Crystal & Case & Method & Remark & r(O–N) [Å] & Highest harmonic LVM wavenumber of the defect in a rigid host [cm⁻¹] & Bader effective charge of that O [e] & Bader effective charge of that N [e] \\
\hline
a-InGaZnO (In:Ga:Zn = 2:2:1) with one O atom replaced by N & charge +1, as N bonded to an O, with O bonded to Ga at 1.98 Å, In at 2.30 Å, and N bonded to Ga at 1.92 Å, Ga at 1.96 Å, In at 2.45 Å & r2SCAN & a learned potential made the glass & 1.514 & 775 & -0.87 & -0.91 \\
N on O's site in amorphous Ga-Zn oxide (Ga:Zn = 1:1) & charge +1, as N bonded to an O, with O bonded to Ga at 1.85 Å, and N bonded to Ga at 1.89 Å, Ga at 1.98 Å, Zn at 1.99 Å & r2SCAN & a learned potential made the glass & 1.481 & 884 & -0.83 & -0.93 \\